tetragonal GdCrRu4Si3 (#129) / r2SCAN / net spin moment: 0.00 Bohr magnetons per atom